{"compound": "two-atom system of uncharged He and Te in free space", "system": "lowest electronic state identified", "method": "scalar-relativistic r2SCAN", "highest occupied orbital eigenvalue εH at 0.8 Å [eV]": -6.69, "highest occupied orbital eigenvalue εH at 0.9 Å [eV]": -6.50, "highest occupied orbital eigenvalue εH at 1 Å [eV]": -6.36, "highest occupied orbital eigenvalue εH at 1.1 Å [eV]": -6.24, "highest occupied orbital eigenvalue εH at 1.2 Å [eV]": -6.14, "highest occupied orbital eigenvalue εH at 1.3 Å [eV]": -6.04}
{"compound": "two-atom system of uncharged Mg and Pb in free space", "system": "lowest electronic state identified", "method": "scalar-relativistic r2SCAN", "highest occupied orbital eigenvalue εH at 1.2 Å [eV]": -4.67, "highest occupied orbital eigenvalue εH at 1.3 Å [eV]": -4.78, "highest occupied orbital eigenvalue εH at 1.4 Å [eV]": -4.79, "highest occupied orbital eigenvalue εH at 1.5 Å [eV]": -4.80, "highest occupied orbital eigenvalue εH at 1.6 Å [eV]": -4.83, "highest occupied orbital eigenvalue εH at 1.8 Å [eV]": -4.93}
{"compound": "an isolated pair of neutral F and Zr atoms", "system": "lowest electronic state found", "method": "scalar-relativistic r2SCAN", "highest occupied orbital eigenvalue εH at 1.6 Å [eV]": -2.85}
{"compound": "two-atom system of uncharged Rb and Bi in free space", "system": "lowest electronic state identified", "method": "scalar-relativistic r2SCAN", "highest occupied orbital eigenvalue εH at 1.4 Å [eV]": -3.88, "highest occupied orbital eigenvalue εH at 1.5 Å [eV]": -3.83, "highest occupied orbital eigenvalue εH at 1.6 Å [eV]": -3.78, "highest occupied orbital eigenvalue εH at 1.8 Å [eV]": -3.69, "highest occupied orbital eigenvalue εH at 2 Å [eV]": -3.62, "highest occupied orbital eigenvalue εH at 2.2 Å [eV]": -3.54}
{"compound": "two-atom system of uncharged Sc and Pt in free space", "system": "lowest electronic state identified", "method": "scalar-relativistic r2SCAN", "highest occupied orbital eigenvalue εH at 1.3 Å [eV]": -2.85, "highest occupied orbital eigenvalue εH at 1.4 Å [eV]": -3.06, "highest occupied orbital eigenvalue εH at 1.5 Å [eV]": -3.16, "highest occupied orbital eigenvalue εH at 1.6 Å [eV]": -3.27, "highest occupied orbital eigenvalue εH at 1.8 Å [eV]": -3.49, "highest occupied orbital eigenvalue εH at 2 Å [eV]": -3.73}
{"compound": "two-atom system of uncharged Ne and Na in free space", "system": "lowest electronic state identified", "method": "scalar-relativistic r2SCAN", "highest occupied orbital eigenvalue εH at 0.8 Å [eV]": -3.70, "highest occupied orbital eigenvalue εH at 0.9 Å [eV]": -3.25, "highest occupied orbital eigenvalue εH at 1 Å [eV]": -2.92, "highest occupied orbital eigenvalue εH at 1.1 Å [eV]": -2.86, "highest occupied orbital eigenvalue εH at 1.2 Å [eV]": -2.83, "highest occupied orbital eigenvalue εH at 1.3 Å [eV]": -2.81}
{"compound": "two-atom system of uncharged C and Pb in free space", "system": "lowest electronic state identified", "method": "scalar-relativistic r2SCAN", "highest occupied orbital eigenvalue εH at 0.2 Å [eV]": -2.94, "highest occupied orbital eigenvalue εH at 0.25 Å [eV]": -3.13, "highest occupied orbital eigenvalue εH at 0.3 Å [eV]": -4.31, "highest occupied orbital eigenvalue εH at 0.35 Å [eV]": -5.17, "highest occupied orbital eigenvalue εH at 0.4 Å [eV]": -5.45, "highest occupied orbital eigenvalue εH at 0.45 Å [eV]": -5.92}
{"compound": "two-atom system of uncharged Mg and Kr in free space", "system": "lowest electronic state identified", "method": "scalar-relativistic r2SCAN", "highest occupied orbital eigenvalue εH at 0.5 Å [eV]": -2.52, "highest occupied orbital eigenvalue εH at 0.6 Å [eV]": -1.40, "highest occupied orbital eigenvalue εH at 0.7 Å [eV]": -1.90, "highest occupied orbital eigenvalue εH at 0.8 Å [eV]": -3.10, "highest occupied orbital eigenvalue εH at 0.9 Å [eV]": -3.19, "highest occupied orbital eigenvalue εH at 1 Å [eV]": -3.31}
{"compound": "two-atom system of uncharged Mn and Ag in free space", "system": "lowest electronic state identified", "method": "scalar-relativistic r2SCAN", "highest occupied orbital eigenvalue εH at 0.6 Å [eV]": -4.24, "highest occupied orbital eigenvalue εH at 0.7 Å [eV]": -4.12, "highest occupied orbital eigenvalue εH at 0.8 Å [eV]": -4.28, "highest occupied orbital eigenvalue εH at 0.9 Å [eV]": -4.38, "highest occupied orbital eigenvalue εH at 1 Å [eV]": -4.36, "highest occupied orbital eigenvalue εH at 1.1 Å [eV]": -4.23}
{"compound": "two-atom system of uncharged Be and Se in free space", "system": "lowest electronic state identified", "method": "scalar-relativistic r2SCAN", "highest occupied orbital eigenvalue εH at 0.1 Å [eV]": -2.71, "highest occupied orbital eigenvalue εH at 0.125 Å [eV]": -2.62, "highest occupied orbital eigenvalue εH at 0.15 Å [eV]": -2.79, "highest occupied orbital eigenvalue εH at 0.2 Å [eV]": -3.02, "highest occupied orbital eigenvalue εH at 0.25 Å [eV]": -3.04, "highest occupied orbital eigenvalue εH at 0.3 Å [eV]": -3.06}
{"compound": "two-atom system of uncharged Al and Re in free space", "system": "lowest electronic state identified", "method": "scalar-relativistic r2SCAN", "highest occupied orbital eigenvalue εH at 0.6 Å [eV]": -4.82, "highest occupied orbital eigenvalue εH at 0.7 Å [eV]": -4.62, "highest occupied orbital eigenvalue εH at 0.8 Å [eV]": -4.39, "highest occupied orbital eigenvalue εH at 0.9 Å [eV]": -4.55, "highest occupied orbital eigenvalue εH at 1 Å [eV]": -4.30, "highest occupied orbital eigenvalue εH at 1.1 Å [eV]": -3.62}
{"compound": "two-atom system of uncharged I and Ba in free space", "system": "lowest electronic state identified", "method": "scalar-relativistic r2SCAN", "highest occupied orbital eigenvalue εH at 0.35 Å [eV]": -3.80, "highest occupied orbital eigenvalue εH at 0.4 Å [eV]": -3.43, "highest occupied orbital eigenvalue εH at 0.45 Å [eV]": -4.49, "highest occupied orbital eigenvalue εH at 0.5 Å [eV]": -7.12, "highest occupied orbital eigenvalue εH at 0.6 Å [eV]": -5.34, "highest occupied orbital eigenvalue εH at 0.7 Å [eV]": -4.13}
{"compound": "an isolated pair of neutral H and Os atoms", "system": "lowest electronic state found", "method": "scalar-relativistic r2SCAN", "highest occupied orbital eigenvalue εH at 0.3 Å [eV]": -5.36, "highest occupied orbital eigenvalue εH at 0.35 Å [eV]": -5.46, "highest occupied orbital eigenvalue εH at 0.4 Å [eV]": -5.58, "highest occupied orbital eigenvalue εH at 0.45 Å [eV]": -5.67, "highest occupied orbital eigenvalue εH at 0.5 Å [eV]": -5.71, "highest occupied orbital eigenvalue εH at 0.6 Å [eV]": -5.67}
{"compound": "two-atom system of uncharged K and In in free space", "system": "lowest electronic state identified", "method": "scalar-relativistic r2SCAN", "highest occupied orbital eigenvalue εH at 1.2 Å [eV]": -3.63, "highest occupied orbital eigenvalue εH at 1.3 Å [eV]": -3.51, "highest occupied orbital eigenvalue εH at 1.4 Å [eV]": -3.39, "highest occupied orbital eigenvalue εH at 1.5 Å [eV]": -3.29, "highest occupied orbital eigenvalue εH at 1.6 Å [eV]": -3.19, "highest occupied orbital eigenvalue εH at 1.8 Å [eV]": -3.04}
{"compound": "two-atom system of uncharged Ni and Tl in free space", "system": "lowest electronic state identified", "method": "scalar-relativistic r2SCAN", "highest occupied orbital eigenvalue εH at 1.4 Å [eV]": -3.60, "highest occupied orbital eigenvalue εH at 1.5 Å [eV]": -3.83, "highest occupied orbital eigenvalue εH at 1.6 Å [eV]": -4.02, "highest occupied orbital eigenvalue εH at 1.8 Å [eV]": -3.99, "highest occupied orbital eigenvalue εH at 2 Å [eV]": -4.36, "highest occupied orbital eigenvalue εH at 2.2 Å [eV]": -4.47}
{"compound": "an isolated pair of neutral O and As atoms", "system": "lowest electronic state found", "method": "scalar-relativistic r2SCAN", "highest occupied orbital eigenvalue εH at 0.45 Å [eV]": -3.57, "highest occupied orbital eigenvalue εH at 0.5 Å [eV]": -3.58, "highest occupied orbital eigenvalue εH at 0.6 Å [eV]": -2.61, "highest occupied orbital eigenvalue εH at 0.7 Å [eV]": -3.67, "highest occupied orbital eigenvalue εH at 0.8 Å [eV]": -3.25, "highest occupied orbital eigenvalue εH at 0.9 Å [eV]": -3.02}
{"compound": "two-atom system of uncharged Li and Mn in free space", "system": "lowest electronic state identified", "method": "scalar-relativistic r2SCAN", "highest occupied orbital eigenvalue εH at 1.3 Å [eV]": -4.44, "highest occupied orbital eigenvalue εH at 1.4 Å [eV]": -4.32, "highest occupied orbital eigenvalue εH at 1.5 Å [eV]": -4.04, "highest occupied orbital eigenvalue εH at 1.6 Å [eV]": -3.71, "highest occupied orbital eigenvalue εH at 1.8 Å [eV]": -3.16, "highest occupied orbital eigenvalue εH at 2 Å [eV]": -2.78}
{"compound": "an isolated pair of neutral Sr and Hg atoms", "system": "lowest electronic state found", "method": "scalar-relativistic r2SCAN", "highest occupied orbital eigenvalue εH at 0.35 Å [eV]": -4.44, "highest occupied orbital eigenvalue εH at 0.4 Å [eV]": -3.21, "highest occupied orbital eigenvalue εH at 0.45 Å [eV]": -3.02, "highest occupied orbital eigenvalue εH at 0.5 Å [eV]": -2.80, "highest occupied orbital eigenvalue εH at 0.6 Å [eV]": -2.76, "highest occupied orbital eigenvalue εH at 0.7 Å [eV]": -3.06}
{"compound": "two-atom system of uncharged Ne and Zn in free space", "system": "lowest electronic state identified", "method": "scalar-relativistic r2SCAN", "highest occupied orbital eigenvalue εH at 0.45 Å [eV]": -3.81, "highest occupied orbital eigenvalue εH at 0.5 Å [eV]": -3.51, "highest occupied orbital eigenvalue εH at 0.6 Å [eV]": -3.54, "highest occupied orbital eigenvalue εH at 0.7 Å [eV]": -3.25, "highest occupied orbital eigenvalue εH at 0.8 Å [eV]": -2.94, "highest occupied orbital eigenvalue εH at 0.9 Å [eV]": -3.14}
{"compound": "an isolated pair of neutral Hg atoms", "system": "lowest electronic state found", "method": "scalar-relativistic r2SCAN", "highest occupied orbital eigenvalue εH at 0.45 Å [eV]": -3.58, "highest occupied orbital eigenvalue εH at 0.5 Å [eV]": -4.59, "highest occupied orbital eigenvalue εH at 0.6 Å [eV]": -2.08, "highest occupied orbital eigenvalue εH at 0.7 Å [eV]": -3.10, "highest occupied orbital eigenvalue εH at 0.8 Å [eV]": -3.84, "highest occupied orbital eigenvalue εH at 0.9 Å [eV]": -5.23}
{"compound": "two-atom system of uncharged N and Sn in free space", "system": "lowest electronic state identified", "method": "scalar-relativistic r2SCAN", "highest occupied orbital eigenvalue εH at 1 Å [eV]": -2.33, "highest occupied orbital eigenvalue εH at 1.1 Å [eV]": -3.42, "highest occupied orbital eigenvalue εH at 1.2 Å [eV]": -4.57, "highest occupied orbital eigenvalue εH at 1.3 Å [eV]": -5.49, "highest occupied orbital eigenvalue εH at 1.4 Å [eV]": -6.15, "highest occupied orbital eigenvalue εH at 1.5 Å [eV]": -6.61}
{"compound": "two-atom system of uncharged Ar and La in free space", "system": "lowest electronic state identified", "method": "scalar-relativistic r2SCAN", "highest occupied orbital eigenvalue εH at 3.25 Å [eV]": -2.77, "highest occupied orbital eigenvalue εH at 3.5 Å [eV]": -2.84}
{"compound": "isolated system of two neutral boron atoms", "system": "lowest electronic state identified", "method": "scalar-relativistic r2SCAN", "highest occupied orbital eigenvalue εH at 1.2 Å [eV]": -6.31, "highest occupied orbital eigenvalue εH at 1.3 Å [eV]": -6.33}
{"compound": "two-atom system of uncharged P and Ir in free space", "system": "lowest electronic state identified", "method": "scalar-relativistic r2SCAN", "highest occupied orbital eigenvalue εH at 1.2 Å [eV]": -4.61, "highest occupied orbital eigenvalue εH at 1.3 Å [eV]": -5.12, "highest occupied orbital eigenvalue εH at 1.4 Å [eV]": -5.37, "highest occupied orbital eigenvalue εH at 1.5 Å [eV]": -5.48, "highest occupied orbital eigenvalue εH at 1.6 Å [eV]": -5.40, "highest occupied orbital eigenvalue εH at 1.8 Å [eV]": -5.20}